compound	space group	system	theory	lowest q = 0 optical phonon frequency ν_opt (minus sign if imaginary) [cm^-1]
SnKS3	P-1	-1.5% biaxial strain in the (001) plane	r2SCAN meta-GGA	62.86